First-principles data

compound & symmetry & method & result \\
\hline
rhombohedral Hg(SeH)I & R3m & r²SCAN+rVV10 & distance between the nearest hydrogen and selenium atoms 1.48 angstrom; distance between the nearest mercury and selenium atoms 2.71 angstrom; distance between the nearest mercury and iodine atoms 2.72 angstrom \\
hexagonal LaMgSn & P6$_3$/mmc & r2SCAN & distance between the nearest magnesium and tin atoms 2.84 angstrom; distance between the nearest lanthanum and magnesium atoms 3.31 angstrom; distance between the nearest lanthanum and tin atoms 3.40 angstrom \\
monoclinic Na$_2$Cd$_2$IrO$_6$ & C2/m & r2SCAN & distance between the nearest iridium and oxygen atoms 1.94 angstrom; distance between the nearest cadmium and oxygen atoms 2.28 angstrom; distance between the nearest sodium and oxygen atoms 2.36 angstrom \\
monoclinic BaZn$_3$Al$_3$ & P2$_1$/m & r2SCAN & distance between the nearest zinc and aluminum atoms 2.57 angstrom; distance between the nearest barium and zinc atoms 3.33 angstrom \\